Relaxed structures from a DFT study of the reaction N-H* + SiH2Me2 → N-SiHMe2* + H2 (first ligand exchange) on β-Si3N4(0001) with 6.0 NH2 and 6.0 NH per nm²

They can include metastable forms, forms that only their symmetry keeps from distorting, and reference structures, such as a clean host or a free molecule. Many lattices were held, and may come from another functional. Learned potentials proposed many of the starting structures, and made any amorphous part.

A slab (2 C, 51 H, 69 N and 46 Si atoms), relaxed in r2SCAN+rVV10 with the first 60 atoms held:
168
Lattice="13.1581 0 0 -6.5791 11.3953 0 0 0 27.5" pbc="T T F"
H 10.907 0.976 6
H 6.859 1.361 6
H 1.971 1.461 6
H 4.328 4.775 6
H 0.28 5.159 6
H 8.55 5.26 6
H -2.251 8.573 6
H 6.859 8.958 6
H 1.971 9.058 6
H 4.546 1.866 6.36
H -0.657 2.727 6.36
H 9.269 3.005 6.359
H -2.033 5.664 6.36
H 5.922 6.525 6.36
H 2.689 6.803 6.359
H 4.546 9.463 6.36
H -0.657 10.323 6.36
H -3.89 10.602 6.359
N 8.772 0 7.197
Si 10.487 0.212 7.197
Si 7.731 1.379 7.197
Si 1.52 2.207 7.197
N -0.203 2.392 7.197
N 4.609 2.426 7.197
N 8.752 2.779 7.197
N 2.193 3.798 7.197
Si 3.908 4.011 7.197
Si 1.152 5.177 7.197
Si 8.099 6.006 7.197
N -1.97 6.225 7.197
N 6.376 6.191 7.197
N 2.173 6.577 7.197
N -4.386 7.597 7.197
Si -2.672 7.809 7.197
Si 7.731 8.975 7.197
Si 1.52 9.804 7.197
N -0.203 9.989 7.197
N 4.609 10.023 7.197
N -4.406 10.375 7.197
N 4.386 0 8.649
N 10.985 1.02 8.649
N 1.97 1.372 8.649
N 6.783 1.406 8.649
Si 5.059 1.591 8.649
Si -1.152 2.42 8.649
Si 9.251 3.586 8.649
N -2.193 3.799 8.649
N 4.406 4.818 8.649
N 0.203 5.205 8.649
N 8.549 5.171 8.649
Si -1.52 5.389 8.649
Si 5.427 6.218 8.649
Si 2.672 7.384 8.649
N 4.386 7.597 8.649
N -2.173 8.617 8.649
N 1.97 8.969 8.649
N 6.782 9.003 8.649
Si 5.059 9.188 8.649
Si -1.152 10.017 8.649
Si -3.908 11.183 8.649
Si 10.493 0.2 10.102
Si 7.739 1.39 10.102
Si 1.505 2.208 10.101
N -0.219 2.392 10.093
N 4.617 2.413 10.094
N 8.761 2.791 10.094
N 2.193 3.799 10.132
Si 3.914 3.998 10.1
Si 1.159 5.189 10.1
Si 8.087 6.007 10.101
N -1.962 6.212 10.094
N 6.362 6.19 10.093
N 2.182 6.59 10.092
N -4.386 7.598 10.132
Si -2.664 7.798 10.102
Si 7.738 8.988 10.101
Si 1.505 9.802 10.105
N -0.219 9.989 10.094
N 4.616 10.009 10.095
N -4.4 10.389 10.093
N 2.193 11.393 10.136
Si 2.672 7.399 11.549
N 4.383 0.002 11.641
N 10.993 0.999 11.556
N 1.95 1.375 11.554
N 6.796 1.423 11.556
Si 5.077 1.586 11.554
Si -1.164 2.408 11.554
Si 9.246 3.601 11.556
N -2.193 3.799 11.646
N 4.414 4.799 11.554
N 0.217 5.224 11.555
N 8.532 5.174 11.555
Si -1.505 5.387 11.556
Si 5.42 6.205 11.554
N 4.389 7.595 11.645
N -2.167 8.601 11.555
N 1.945 8.968 11.563
N 6.793 9.019 11.556
Si 5.074 9.184 11.556
Si -1.165 10.009 11.554
Si -3.913 11.198 11.554
N -0.153 2.432 12.931
N 4.563 2.448 12.937
N 8.755 2.725 12.937
N 6.424 6.221 12.936
N -2.016 6.253 12.937
N 2.204 6.504 12.935
N -0.163 10.037 12.934
N 4.549 10.044 12.937
N -4.403 10.322 12.937
Si 10.474 0.229 13.022
Si 7.721 1.366 13.023
Si 1.539 2.208 13.016
Si 3.902 4.019 13.015
Si 1.147 5.155 13.014
Si 8.119 6.008 13.018
Si -2.68 7.827 13.02
Si 7.725 8.96 13.016
Si 1.528 9.813 13.027
N 8.77 0.002 13.192
N 2.197 3.796 13.18
N -4.385 7.598 13.178
H 4.141 1.814 13.617
H 9.514 2.675 13.619
H -0.49 3.118 13.609
H -2.434 5.62 13.621
H 3.001 6.382 13.567
H 6.088 6.905 13.616
H 4.148 9.41 13.629
H -3.64 10.268 13.614
H -0.508 10.714 13.616
H 1.906 7.906 14.165
N 10.942 1.143 14.407
N 6.715 1.299 14.423
N 2.1 1.375 14.421
N 4.339 4.934 14.416
N 0.145 5.095 14.418
N 8.68 5.175 14.423
N -2.248 8.732 14.424
N 1.996 8.901 14.413
N 6.72 8.892 14.424
H 1.798 0.418 14.548
H 11.924 1.372 14.489
H 5.319 5.144 14.547
H 6.043 2.039 14.564
H 8.373 4.221 14.554
H -0.519 5.845 14.558
H -1.273 8.956 14.574
H 6.062 9.65 14.551
H 10.562 0.816 15.284
H 7.174 1.034 15.284
H 2.035 1.904 15.281
H 3.903 4.626 15.275
H 0.632 4.861 15.274
H 8.619 5.708 15.281
H -2.685 8.42 15.281
H 7.227 8.7 15.278
Si 1.672 9.156 16.08
H 8.952 0.132 16.336
H 0.229 9.478 16.337
H 1.459 6.753 16.63
H 3.724 10.424 16.659
H 3.131 7.298 16.806
C 2.649 10.576 16.8
C 2.087 7.576 16.984
H 2.457 10.665 17.874
H 1.937 7.674 18.063
